Computed values

harmonic transition-state theory on RPBE//rev-vdW-DF2 predicts that the reaction acac* → CH3C(CH)O* + CH3CO* on Si-terminated CoSi2(111) (acac: acetylacetonate) has a decadic logarithm of the forward rate coefficient in s⁻¹ at 200 °C of 2.8, a decadic logarithm of the forward rate coefficient in s⁻¹ at 300 °C of 4.3, a decadic logarithm of the forward rate coefficient in s⁻¹ at 400 °C of 5.3 and a log10 of the backward rate constant in site⁻¹ s⁻¹ at 300 °C and unit coverages of 1.1.